Computed values

| Compound | System | Functional | Remark | Result |
|---|---|---|---|---|
| P63mc ZnO containing 1.2×10²¹ cm⁻³ of Ce_Zn substitutional defects (2.78% of Zn sites) | periodic array of neutral dopants, at the undoped r2SCAN lattice, second-lowest competing form, site symmetry 3m | r²SCAN | not checked against measurements | energy relative to the preferred form with site symmetry m 0.20 eV; mean nearest-neighbor distance of Ce 2.205 Å; shortest nearest-neighbor distance of Ce 2.193 Å; longest nearest-neighbor distance of Ce 2.242 Å; displacement of Ce from the lattice site 0.07 Å; magnetic moment per dopant 0.87 μB |
| 4H-SiC (space group P6₃mc) in which V replaces 2.78% of the C atoms (1.3×10²¹ cm⁻³) | periodic array of neutral dopants, site beside 4 Si (hexagonal), at the undoped r2SCAN lattice, lowest competing form, moved to the site beside 4 Si (quasi-cubic), site symmetry m | r²SCAN | not checked against measurements | energy relative to the preferred form with site symmetry m 0.06 eV; mean nearest-neighbor distance of V 2.285 Å; shortest nearest-neighbor distance of V 2.171 Å; longest nearest-neighbor distance of V 2.650 Å; displacement of V from the lattice site 1.07 Å; magnetic moment per dopant 1 μB |